Relaxed structures from a DFT study of these cases:
- MoF6 adsorbed on a full inhibitor layer of 3-hexyne (bound by hexyne → C6H9* + ½ H2; 3.3 per nm²) on bare Mo(110)
- the reaction MoF6 → MoF4* + F* + F* at a full inhibitor layer of 3-hexyne (bound by hexyne → C6H9* + ½ H2; 3.3 per nm²) on bare Mo(110)
- the reaction MoF6 → MoF5* + F* at a full inhibitor layer of 3-hexyne (bound by hexyne → C6H9* + ½ H2; 3.3 per nm²) on bare Mo(110)
- the reaction MoF6 → MoF6* (between the inhibitors) at a full inhibitor layer of 3-hexyne (bound by hexyne → C6H9* + ½ H2; 3.3 per nm²) on bare Mo(110)
- MoF6 adsorbed on a full inhibitor layer of 3-hexyne (bound by hexyne → C6H9* + ½ H2; 3.3 per nm²), less one molecule per cell, on bare Mo(110)
- the reaction MoF6 → MoF4* + F* + F* at a full inhibitor layer of 3-hexyne (bound by hexyne → C6H9* + ½ H2; 3.3 per nm²), less one molecule per cell, on bare Mo(110)

They can include metastable forms and reference structures, such as a clean host or a free molecule. Learned potentials proposed many of the starting structures, and made any amorphous part.

A slab (C30F6H45Mo89), relaxed in r2SCAN+rVV10 with the first 44 atoms held:
170
Lattice="12.9631 0 0 -6.1003 11.8623 0 0 0 27.5" pbc="T T F"
Mo 6.482 0 6
Mo 9.15 0.539 6
Mo 11.819 1.078 6
Mo 1.525 1.618 6
Mo 4.194 2.157 6
Mo 6.863 2.696 6
Mo 9.532 3.235 6
Mo -0.762 3.774 6
Mo 1.906 4.314 6
Mo 4.575 4.853 6
Mo 7.244 5.392 6
Mo -3.05 5.931 6
Mo -0.381 6.47 6
Mo 2.288 7.01 6
Mo 4.957 7.549 6
Mo 7.625 8.088 6
Mo -2.669 8.627 6
Mo 0 9.166 6
Mo 2.669 9.706 6
Mo 5.338 10.245 6
Mo -4.957 10.784 6
Mo -2.288 11.323 6
Mo 0 0 8.223
Mo 2.669 0.539 8.223
Mo 5.338 1.078 8.223
Mo 8.007 1.618 8.223
Mo 10.676 2.157 8.223
Mo 0.381 2.696 8.223
Mo 3.05 3.235 8.223
Mo 5.719 3.774 8.223
Mo 8.388 4.314 8.223
Mo -1.906 4.853 8.223
Mo 0.763 5.392 8.223
Mo 3.431 5.931 8.223
Mo 6.1 6.47 8.223
Mo 8.769 7.01 8.223
Mo -1.525 7.549 8.223
Mo 1.144 8.088 8.223
Mo 3.813 8.627 8.223
Mo 6.482 9.166 8.223
Mo -3.813 9.706 8.223
Mo -1.144 10.245 8.223
Mo 1.525 10.784 8.223
Mo 4.194 11.323 8.223
Mo 9.121 0.542 10.418
Mo 11.822 1.061 10.407
Mo 1.514 1.609 10.443
Mo 4.202 2.155 10.421
Mo 6.868 2.729 10.405
Mo 9.543 3.228 10.441
Mo 1.909 4.315 10.402
Mo 2.29 7.013 10.43
Mo -2.663 8.628 10.424
Mo -0.759 3.758 10.456
Mo 4.572 4.867 10.466
Mo 7.227 5.401 10.472
Mo -3.018 5.942 10.501
Mo -0.359 6.471 10.462
Mo 4.961 7.578 10.508
Mo 7.618 8.097 10.495
Mo -0.014 9.161 10.473
Mo 2.676 9.718 10.459
Mo 5.338 10.273 10.464
Mo -4.97 10.779 10.497
Mo -2.312 11.326 10.481
Mo 0.377 11.852 10.468
Mo 0.07 0.034 12.624
Mo 5.393 1.183 12.597
Mo 7.999 1.681 12.625
Mo 10.683 2.195 12.581
Mo 0.392 2.673 12.577
Mo 2.987 3.189 12.589
Mo 5.65 3.764 12.611
Mo 8.457 4.293 12.639
Mo 0.724 5.328 12.581
Mo 3.477 5.932 12.638
Mo 8.777 7.039 12.559
Mo 1.29 8.107 12.638
Mo 3.816 8.709 12.636
Mo -1.204 10.188 12.638
Mo 4.157 11.359 12.57
Mo 2.777 0.507 12.695
Mo -3.844 9.631 12.716
Mo -1.867 4.837 12.783
Mo 5.979 6.458 12.802
Mo -1.536 7.553 12.79
Mo 6.448 9.151 12.79
Mo 1.425 10.818 12.757
F 7.789 5.799 13.984
C 9.062 2.742 14.116
C 3.944 4.302 14.141
C 0.359 6.789 14.075
C 4.774 9.999 14.218
C 5.619 11.129 14.191
C -0.264 11.612 14.171
C -1.658 11.832 14.16
C 10.194 3.554 14.352
C 4.977 5.238 14.358
C -0.848 6.082 14.353
F 6.384 7.795 14.373
F -1.237 8.984 14.459
F -4.611 9.435 14.667
C 3.187 3.263 14.806
H 1.746 11.39 14.833
H 2.555 0.632 14.946
C 8.216 1.864 14.861
C 1.196 7.651 14.863
Mo -3.086 8.055 14.926
H -0.356 1.016 14.966
C 0.714 11.014 14.973
C 6.53 11.79 15.021
H 3.83 2.488 15.199
H 6.587 3.217 15.248
H 1.281 4.209 15.218
H 3.182 6.78 15.2
C 3.44 0.037 15.286
H 8.737 1.02 15.302
H 3.29 8.919 15.26
H 0.649 8.42 15.388
C 4.219 9.437 15.505
H -3.046 10.903 15.473
C 1.941 3.447 15.638
H 1.375 2.507 15.675
C 2.246 6.972 15.729
C 7.163 2.445 15.763
C 10.669 3.552 15.805
H -1.271 3.914 15.801
H 6.541 5.467 15.79
C 5.453 5.576 15.769
H -2.385 5.878 15.838
C -1.394 6.312 15.756
H 10.883 1.379 15.93
H 5.303 6.646 15.927
F 8.655 7.013 15.923
H -1.465 7.427 15.906
H 4.912 8.681 15.886
H 6.472 1.671 16.097
H 1.892 6.012 16.1
C 0.5 10.461 16.346
H 3.241 11.234 16.251
C 7.126 11.24 16.283
H -4.76 11.364 16.344
H 10.07 4.269 16.378
H 6.923 10.177 16.405
F -2.808 9.255 16.456
H -0.479 9.991 16.452
C 3.886 0.59 16.644
H 4.592 1.414 16.568
C 10.637 2.227 16.569
H 2.492 7.583 16.603
H 1.281 9.756 16.626
C 3.917 10.454 16.602
H 7.604 2.909 16.657
H 2.167 3.723 16.678
H 4.94 3.738 16.836
C 4.834 4.819 16.935
H -0.108 5.004 16.949
H 9.669 2.031 17.027
H 3.774 5.044 17.044
C -0.598 5.973 17.029
H 4.816 10.939 16.97
H 0.555 11.283 17.072
H 6.701 11.782 17.137
H 3.02 0.943 17.208
H 0.162 6.721 17.238
H -1.752 11.652 17.219
H 11.376 2.263 17.374
H 3.44 9.954 17.448
H 5.335 5.119 17.858
H -1.285 5.94 17.876

A slab (C30F6H45Mo89, net moment 2.5 μB), relaxed in r2SCAN+rVV10 with the first 44 atoms held:
170
Lattice="12.9631 0 0 -6.1003 11.8623 0 0 0 27.5" pbc="T T F"
Mo 6.482 0 6
Mo 9.15 0.539 6
Mo 11.819 1.078 6
Mo 1.525 1.618 6
Mo 4.194 2.157 6
Mo 6.863 2.696 6
Mo 9.532 3.235 6
Mo -0.762 3.774 6
Mo 1.906 4.314 6
Mo 4.575 4.853 6
Mo 7.244 5.392 6
Mo -3.05 5.931 6
Mo -0.381 6.47 6
Mo 2.288 7.01 6
Mo 4.957 7.549 6
Mo 7.625 8.088 6
Mo -2.669 8.627 6
Mo 0 9.166 6
Mo 2.669 9.706 6
Mo 5.338 10.245 6
Mo -4.957 10.784 6
Mo -2.288 11.323 6
Mo 0 0 8.223
Mo 2.669 0.539 8.223
Mo 5.338 1.078 8.223
Mo 8.007 1.618 8.223
Mo 10.676 2.157 8.223
Mo 0.381 2.696 8.223
Mo 3.05 3.235 8.223
Mo 5.719 3.774 8.223
Mo 8.388 4.314 8.223
Mo -1.906 4.853 8.223
Mo 0.763 5.392 8.223
Mo 3.431 5.931 8.223
Mo 6.1 6.47 8.223
Mo 8.769 7.01 8.223
Mo -1.525 7.549 8.223
Mo 1.144 8.088 8.223
Mo 3.813 8.627 8.223
Mo 6.482 9.166 8.223
Mo -3.813 9.706 8.223
Mo -1.144 10.245 8.223
Mo 1.525 10.784 8.223
Mo 4.194 11.323 8.223
Mo 9.124 0.54 10.416
Mo 11.825 1.059 10.404
Mo 1.518 1.609 10.447
Mo 4.204 2.156 10.425
Mo 6.87 2.727 10.406
Mo 9.544 3.225 10.443
Mo 1.909 4.318 10.404
Mo 2.289 7.013 10.43
Mo -2.664 8.633 10.422
Mo -0.755 3.76 10.457
Mo 4.575 4.868 10.468
Mo 7.229 5.4 10.473
Mo -3.025 5.937 10.5
Mo -0.365 6.474 10.476
Mo 4.964 7.574 10.506
Mo 7.623 8.083 10.483
Mo -0.018 9.161 10.474
Mo 2.672 9.713 10.459
Mo 5.338 10.27 10.456
Mo -4.961 10.779 10.488
Mo -2.306 11.329 10.486
Mo 0.376 11.853 10.468
Mo 0.076 0.036 12.633
Mo 5.396 1.188 12.604
Mo 7.998 1.677 12.623
Mo 10.688 2.184 12.582
Mo 0.397 2.665 12.579
Mo 2.993 3.191 12.593
Mo 5.661 3.767 12.612
Mo 8.467 4.283 12.643
Mo 0.732 5.336 12.59
Mo 3.488 5.937 12.635
Mo 8.833 7.003 12.557
Mo 3.812 8.705 12.637
Mo -1.196 10.179 12.641
Mo 4.162 11.354 12.567
Mo 2.793 0.499 12.708
Mo 1.277 8.1 12.65
Mo 6.454 9.167 12.749
Mo -3.887 9.649 12.658
Mo 1.425 10.818 12.746
Mo -1.854 4.82 12.787
Mo 6.002 6.473 12.796
Mo -1.565 7.536 12.793
F 7.847 5.806 14.002
C 9.067 2.723 14.114
C 3.965 4.308 14.14
C 0.331 6.803 14.079
C 4.792 9.983 14.204
C 5.627 11.119 14.188
C -0.236 11.6 14.161
C -1.632 11.829 14.177
C 10.192 3.543 14.347
C 4.986 5.259 14.351
C -0.847 6.053 14.365
F 6.488 7.845 14.353
F -1.38 9.031 14.478
F -4.281 9.594 14.74
C 3.202 3.272 14.804
H 1.778 11.33 14.809
C 8.213 1.856 14.861
C 1.156 7.667 14.875
H 2.57 0.46 15.037
H -0.358 1.001 14.991
C 0.731 10.998 14.968
C 6.537 11.774 15.025
H 3.834 2.485 15.187
H 1.31 4.241 15.22
H 3.108 6.737 15.239
Mo -3.104 8.024 15.18
H 3.334 8.855 15.234
H 8.72 1.002 15.299
H 6.586 3.216 15.25
H 0.596 8.439 15.383
C -2.571 11.85 15.36
C 4.248 9.398 15.484
C 1.96 3.468 15.637
H -2.843 10.829 15.608
H 1.383 2.535 15.671
C 7.175 2.455 15.769
C 10.67 3.542 15.796
H -1.265 3.884 15.778
H 6.55 5.501 15.783
C 5.463 5.611 15.758
C -1.356 6.282 15.794
C 2.187 6.993 15.767
H 10.862 1.368 15.933
H -2.396 5.941 15.851
H 5.318 6.683 15.903
H 4.961 8.658 15.861
H -1.299 7.379 15.953
H 6.495 1.686 16.133
F 8.517 7.061 16.142
H 1.798 6.066 16.186
H 3.246 11.181 16.233
C 0.517 10.461 16.346
C 7.134 11.205 16.278
H 10.089 4.274 16.366
H 6.979 10.129 16.357
H -4.76 11.382 16.367
H 4.623 1.505 16.54
H -0.469 10.01 16.471
C 10.624 2.221 16.568
H 7.631 2.94 16.644
H 2.463 7.632 16.61
H 1.286 9.743 16.624
C 3.922 10.401 16.585
C 3.972 0.645 16.674
H 2.191 3.74 16.676
H 4.944 3.786 16.842
F -2.603 8.965 16.838
H -0.101 4.869 16.926
C 4.839 4.868 16.93
H 9.655 2.037 17.028
H 3.778 5.095 17.034
H 4.814 10.889 16.966
C -0.623 5.812 17.067
H 0.599 11.288 17.064
H 6.668 11.692 17.143
H 3.096 0.977 17.236
H -1.607 11.776 17.288
H 11.365 2.256 17.372
H 0.101 6.554 17.397
H 3.442 9.892 17.423
H 5.338 5.178 17.851
H -1.352 5.681 17.869

A slab (C30F6H45Mo89), relaxed in r2SCAN+rVV10 with the first 44 atoms held:
170
Lattice="12.9631 0 0 -6.1003 11.8623 0 0 0 27.5" pbc="T T F"
Mo 6.482 0 6
Mo 9.15 0.539 6
Mo 11.819 1.078 6
Mo 1.525 1.618 6
Mo 4.194 2.157 6
Mo 6.863 2.696 6
Mo 9.532 3.235 6
Mo -0.762 3.774 6
Mo 1.906 4.314 6
Mo 4.575 4.853 6
Mo 7.244 5.392 6
Mo -3.05 5.931 6
Mo -0.381 6.47 6
Mo 2.288 7.01 6
Mo 4.957 7.549 6
Mo 7.625 8.088 6
Mo -2.669 8.627 6
Mo 0 9.166 6
Mo 2.669 9.706 6
Mo 5.338 10.245 6
Mo -4.957 10.784 6
Mo -2.288 11.323 6
Mo 0 0 8.223
Mo 2.669 0.539 8.223
Mo 5.338 1.078 8.223
Mo 8.007 1.618 8.223
Mo 10.676 2.157 8.223
Mo 0.381 2.696 8.223
Mo 3.05 3.235 8.223
Mo 5.719 3.774 8.223
Mo 8.388 4.314 8.223
Mo -1.906 4.853 8.223
Mo 0.763 5.392 8.223
Mo 3.431 5.931 8.223
Mo 6.1 6.47 8.223
Mo 8.769 7.01 8.223
Mo -1.525 7.549 8.223
Mo 1.144 8.088 8.223
Mo 3.813 8.627 8.223
Mo 6.482 9.166 8.223
Mo -3.813 9.706 8.223
Mo -1.144 10.245 8.223
Mo 1.525 10.784 8.223
Mo 4.194 11.323 8.223
Mo 4.192 2.165 10.447
Mo 6.866 2.697 10.398
Mo 7.24 5.415 10.447
Mo -0.391 6.479 10.427
Mo 7.635 8.059 10.412
Mo -2.692 8.648 10.395
Mo 0.049 9.2 10.43
Mo -2.266 11.364 10.438
Mo 6.501 0.019 10.455
Mo 9.168 0.523 10.478
Mo 11.824 1.047 10.471
Mo 1.509 1.632 10.517
Mo 9.535 3.231 10.455
Mo -0.753 3.755 10.501
Mo 1.89 4.315 10.455
Mo 4.553 4.858 10.47
Mo -3.046 5.928 10.464
Mo 2.268 7.014 10.482
Mo 4.952 7.542 10.467
Mo 2.696 9.712 10.474
Mo 5.355 10.238 10.487
Mo -4.938 10.788 10.455
Mo -1.511 7.692 12.477
Mo -3.799 9.66 12.485
Mo -1.218 10.209 12.55
Mo 8 1.627 12.634
Mo 5.723 3.773 12.569
Mo 8.378 4.281 12.605
Mo 3.543 5.957 12.645
Mo 6.157 6.461 12.633
Mo 1.213 8.14 12.631
Mo 6.49 9.126 12.61
Mo 2.833 0.526 12.72
Mo 5.358 1.144 12.669
Mo 10.683 2.139 12.7
Mo 0.352 2.708 12.657
Mo 0.62 5.594 12.722
Mo 8.821 6.975 12.658
Mo 3.82 8.66 12.68
Mo 4.143 11.294 12.695
Mo -6.015 11.774 12.711
Mo 3.088 3.224 12.764
Mo -1.991 4.805 12.755
Mo 1.431 10.814 12.806
F 1.358 4.002 13.967
C -0.993 6.316 14.046
C 8.95 2.827 14.148
C -2.406 6.547 14.072
C -0.259 11.434 14.135
C 4.258 4.31 14.204
C 5.208 5.346 14.225
C 4.968 9.716 14.203
F 1.441 0.354 14.339
C 10.056 3.678 14.347
C -1.658 11.685 14.277
F 10.72 0.705 14.399
C 6.268 10.336 14.464
C 0.312 6.717 14.591
H 0.403 7.834 14.581
F -0.052 2.222 14.804
C 8.211 1.844 14.879
H 8.669 7.268 14.865
H 3.489 8.242 14.851
C 3.737 3.211 14.971
C 0.754 10.82 14.956
H 4.474 2.434 15.131
C -3.336 6.805 15.231
H 6.575 3.174 15.282
H 6.346 6.796 15.319
C 4.283 8.909 15.291
H -4.702 10.151 15.256
Mo 12.595 0.33 15.433
H 8.829 1.091 15.365
H 1.489 11.515 15.356
C 5.906 5.802 15.5
H 6.232 1.488 15.64
H -0.518 9.209 15.603
C 7.217 10.185 15.573
H 2.817 0.072 15.697
C 7.002 2.251 15.675
H 6.769 5.15 15.672
H 9.307 5.859 15.667
H 5.004 8.214 15.722
C -2.269 11.56 15.682
C 10.609 3.852 15.762
H -1.836 4.81 15.829
H -1.558 3.115 15.871
C 0.805 6.219 15.928
H -2.524 8.69 15.867
C 0.388 9.722 15.924
H -2.352 10.487 15.876
H 1.891 6.313 16.008
H 1.181 8.982 16.017
H 2.925 10.441 15.962
H 2.047 2.493 16.127
C 2.772 3.306 16.123
H 2.238 4.246 16.132
H 0.536 5.172 16.066
C -2.771 7.721 16.3
C 3.623 9.729 16.389
H 4.085 6.338 16.564
F 11.266 0.504 16.735
H 7.245 2.409 16.733
C 5.033 5.83 16.75
H -1.858 7.292 16.717
F 0.926 0.659 16.834
H 8.723 4.248 16.811
H 0.361 6.793 16.751
H 7.181 8.419 16.816
C 4.525 0.33 16.889
H 4.452 1.414 16.88
C 9.653 3.687 16.939
C 7.035 9.503 16.905
H 0.209 10.111 16.932
H 5.574 0.063 16.986
H 4.352 10.303 16.951
H 9.395 2.641 17.094
H 3.327 3.235 17.066
H 4.804 4.816 17.076
H -3.484 7.875 17.11
H 3.089 9.078 17.086
H 6.061 9.667 17.359
H 5.542 6.346 17.567
H 7.791 9.884 17.596
H 10.138 4.044 17.85
H -2.099 11.849 17.785

A slab (C24F6H36Mo89), relaxed in r2SCAN+rVV10 with the first 44 atoms held:
155
Lattice="12.9631 0 0 -6.1003 11.8623 0 0 0 25" pbc="T T F"
Mo 6.482 0 6
Mo 9.15 0.539 6
Mo 11.819 1.078 6
Mo 1.525 1.618 6
Mo 4.194 2.157 6
Mo 6.863 2.696 6
Mo 9.532 3.235 6
Mo -0.762 3.774 6
Mo 1.906 4.314 6
Mo 4.575 4.853 6
Mo 7.244 5.392 6
Mo -3.05 5.931 6
Mo -0.381 6.47 6
Mo 2.288 7.01 6
Mo 4.957 7.549 6
Mo 7.625 8.088 6
Mo -2.669 8.627 6
Mo 0 9.166 6
Mo 2.669 9.706 6
Mo 5.338 10.245 6
Mo -4.957 10.784 6
Mo -2.288 11.323 6
Mo 0 0 8.223
Mo 2.669 0.539 8.223
Mo 5.338 1.078 8.223
Mo 8.007 1.618 8.223
Mo 10.676 2.157 8.223
Mo 0.381 2.696 8.223
Mo 3.05 3.235 8.223
Mo 5.719 3.774 8.223
Mo 8.388 4.314 8.223
Mo -1.906 4.853 8.223
Mo 0.763 5.392 8.223
Mo 3.431 5.931 8.223
Mo 6.1 6.47 8.223
Mo 8.769 7.01 8.223
Mo -1.525 7.549 8.223
Mo 1.144 8.088 8.223
Mo 3.813 8.627 8.223
Mo 6.482 9.166 8.223
Mo -3.813 9.706 8.223
Mo -1.144 10.245 8.223
Mo 1.525 10.784 8.223
Mo 4.194 11.323 8.223
Mo 6.474 -0.001 10.447
Mo 9.123 0.518 10.44
Mo 11.81 1.065 10.398
Mo 6.842 2.695 10.424
Mo 1.892 4.331 10.421
Mo 2.288 6.998 10.448
Mo -2.67 8.656 10.424
Mo 0.067 9.176 10.421
Mo 2.687 9.706 10.439
Mo -2.292 11.348 10.422
Mo 1.501 1.646 10.453
Mo 4.179 2.141 10.481
Mo 9.511 3.229 10.476
Mo -0.77 3.777 10.468
Mo 4.567 4.847 10.48
Mo 7.24 5.399 10.483
Mo -3.053 5.937 10.512
Mo -0.386 6.46 10.468
Mo 4.967 7.54 10.478
Mo 7.648 8.085 10.46
Mo 5.357 10.24 10.476
Mo -4.951 10.81 10.481
Mo -1.508 7.67 12.525
Mo -1.066 10.228 12.548
Mo 7.937 1.518 12.633
Mo 10.686 2.139 12.579
Mo 0.337 2.721 12.556
Mo 5.71 3.74 12.627
Mo 3.471 5.923 12.636
Mo 1.285 8.093 12.563
Mo 3.857 8.598 12.644
Mo 6.498 9.135 12.637
Mo -3.8 9.734 12.627
Mo 4.208 11.263 12.605
Mo -0.008 0.022 12.652
Mo 2.619 0.59 12.701
Mo 5.297 1.06 12.717
Mo 2.987 3.247 12.664
Mo 8.373 4.2 12.682
Mo 0.657 5.511 12.718
Mo 6.155 6.433 12.664
Mo 8.846 6.959 12.675
Mo -1.996 4.783 12.813
Mo 1.566 10.758 12.801
C 9.081 2.544 14.107
C -0.935 6.286 14.052
C -2.367 6.485 14.129
C 4.083 4.345 14.151
C 5.079 5.343 14.194
C 4.831 9.705 14.226
C 5.657 10.862 14.2
C 10.055 3.547 14.326
H 0.422 7.896 14.477
C 0.368 6.768 14.559
F -1.042 9.505 14.596
Mo -2.271 11.123 14.622
F -3.649 9.642 14.736
F 1.383 10.456 14.685
F 2.443 0.672 14.844
F 5.154 0.786 14.826
C 8.472 1.451 14.833
C 3.414 3.324 14.9
H -0.149 0.646 15.029
H 9.171 0.636 15.031
H 8.853 7.389 15.023
C 6.608 11.421 15.046
H 4.062 2.53 15.261
H 1.448 4.127 15.28
C -3.252 6.75 15.331
H 6.277 6.774 15.258
H 3.54 8.409 15.365
C 5.612 5.922 15.491
H -0.613 2.569 15.611
C 4.325 9.16 15.557
H 6.708 2.333 15.722
H 9.255 5.811 15.65
C 2.222 3.549 15.787
C 10.529 3.704 15.772
H 7.209 4.508 15.805
H -1.892 4.641 15.896
C 7.512 1.647 15.972
H 1.946 6.421 16.009
H 4.769 6.352 16.043
C 0.856 6.484 15.972
H 5.15 8.612 16.021
H 10.954 1.594 16.094
H 1.803 2.586 16.079
H 7.269 9.647 16.076
C 11.437 2.566 16.213
H -2.068 8.345 16.238
H 2.863 10.639 16.165
C 7.237 10.729 16.212
H 7.065 0.695 16.256
H 9.652 3.744 16.428
C 6.363 4.926 16.357
H 0.451 5.546 16.351
H -4.717 11.081 16.414
C -2.574 7.425 16.52
C 3.785 10.2 16.535
H 0.539 7.285 16.646
F -2.21 11.015 16.564
H 2.495 4.09 16.704
H 5.715 4.101 16.655
H 4.512 10.994 16.704
H 8.042 2.046 16.849
H -1.841 6.744 16.958
H 6.641 10.938 17.11
H -1.238 2.683 17.26
H 6.743 5.408 17.261
H -3.313 7.668 17.285
H 3.572 9.728 17.497

A slab (C24F6H36Mo89), relaxed in r2SCAN+rVV10 with the first 44 atoms held:
155
Lattice="12.9631 0 0 -6.1003 11.8623 0 0 0 25" pbc="T T F"
Mo 6.482 0 6
Mo 9.15 0.539 6
Mo 11.819 1.078 6
Mo 1.525 1.618 6
Mo 4.194 2.157 6
Mo 6.863 2.696 6
Mo 9.532 3.235 6
Mo -0.762 3.774 6
Mo 1.906 4.314 6
Mo 4.575 4.853 6
Mo 7.244 5.392 6
Mo -3.05 5.931 6
Mo -0.381 6.47 6
Mo 2.288 7.01 6
Mo 4.957 7.549 6
Mo 7.625 8.088 6
Mo -2.669 8.627 6
Mo 0 9.166 6
Mo 2.669 9.706 6
Mo 5.338 10.245 6
Mo -4.957 10.784 6
Mo -2.288 11.323 6
Mo 0 0 8.223
Mo 2.669 0.539 8.223
Mo 5.338 1.078 8.223
Mo 8.007 1.618 8.223
Mo 10.676 2.157 8.223
Mo 0.381 2.696 8.223
Mo 3.05 3.235 8.223
Mo 5.719 3.774 8.223
Mo 8.388 4.314 8.223
Mo -1.906 4.853 8.223
Mo 0.763 5.392 8.223
Mo 3.431 5.931 8.223
Mo 6.1 6.47 8.223
Mo 8.769 7.01 8.223
Mo -1.525 7.549 8.223
Mo 1.144 8.088 8.223
Mo 3.813 8.627 8.223
Mo 6.482 9.166 8.223
Mo -3.813 9.706 8.223
Mo -1.144 10.245 8.223
Mo 1.525 10.784 8.223
Mo 4.194 11.323 8.223
Mo 9.124 0.519 10.439
Mo 11.81 1.065 10.398
Mo 6.842 2.695 10.424
Mo 1.892 4.331 10.421
Mo 2.288 6.998 10.448
Mo -2.669 8.656 10.423
Mo 0.066 9.176 10.42
Mo 2.688 9.705 10.439
Mo -2.291 11.347 10.422
Mo 0.373 11.861 10.447
Mo 1.5 1.645 10.452
Mo 4.178 2.141 10.481
Mo 9.511 3.229 10.477
Mo -0.77 3.777 10.468
Mo 4.567 4.846 10.48
Mo 7.24 5.398 10.483
Mo -3.054 5.936 10.511
Mo -0.386 6.46 10.468
Mo 4.967 7.539 10.479
Mo 7.648 8.084 10.46
Mo 5.358 10.24 10.477
Mo -4.95 10.809 10.481
Mo -1.508 7.669 12.522
Mo 7.939 1.518 12.633
Mo 10.686 2.139 12.579
Mo 0.337 2.72 12.555
Mo 5.708 3.741 12.626
Mo 3.47 5.924 12.637
Mo 1.28 8.093 12.565
Mo 3.856 8.596 12.644
Mo 6.499 9.136 12.639
Mo -3.797 9.736 12.626
Mo -1.065 10.229 12.552
Mo 4.208 11.263 12.605
Mo -0.007 0.021 12.653
Mo 2.618 0.592 12.698
Mo 5.296 1.059 12.717
Mo 2.987 3.246 12.664
Mo 8.373 4.199 12.682
Mo 0.657 5.512 12.717
Mo 6.154 6.432 12.665
Mo 8.847 6.961 12.673
Mo -1.998 4.782 12.813
Mo 1.567 10.759 12.796
C 9.082 2.541 14.108
C -0.938 6.287 14.052
C -2.369 6.486 14.127
C 4.081 4.344 14.152
C 5.075 5.343 14.195
C 4.828 9.704 14.226
C 5.654 10.861 14.2
C 10.053 3.547 14.327
H 0.419 7.897 14.475
C 0.366 6.769 14.559
F -1.036 9.525 14.606
Mo -2.274 11.132 14.625
F -3.651 9.65 14.738
F 1.388 10.445 14.679
F 2.433 0.672 14.844
F 5.154 0.79 14.827
C 8.471 1.451 14.835
C 3.409 3.325 14.901
H -0.158 0.646 15.035
H 9.167 0.634 15.031
H 8.848 7.39 15.015
C 6.603 11.421 15.048
H 4.057 2.532 15.265
H 1.446 4.133 15.275
C -3.257 6.753 15.326
H 6.269 6.778 15.257
H 3.541 8.408 15.37
C 5.605 5.924 15.492
H -0.617 2.568 15.617
H 9.252 5.814 15.648
C 4.323 9.162 15.558
H 6.71 2.338 15.725
C 2.216 3.553 15.785
C 10.526 3.707 15.773
H 7.201 4.508 15.803
H -1.894 4.643 15.895
C 7.512 1.649 15.975
H 1.943 6.429 16.012
H 4.762 6.355 16.044
C 0.852 6.488 15.972
H 5.151 8.618 16.024
H 10.946 1.597 16.1
H 1.793 2.591 16.076
H 7.272 9.647 16.073
C 11.431 2.568 16.217
H -2.071 8.349 16.229
H 2.852 10.631 16.168
C 7.231 10.727 16.214
H 7.062 0.698 16.258
H 9.648 3.75 16.428
C 6.361 4.932 16.359
H 0.449 5.55 16.352
H -4.727 11.086 16.423
C -2.58 7.433 16.514
C 3.781 10.203 16.534
H 0.532 7.289 16.645
F -2.214 11.028 16.567
H 2.488 4.093 16.703
H 5.712 4.11 16.666
H 4.501 11.005 16.694
H 8.044 2.045 16.851
H -1.851 6.752 16.958
H 6.628 10.927 17.109
H -1.245 2.686 17.265
H 6.748 5.419 17.257
H -3.322 7.682 17.275
H 3.579 9.734 17.5
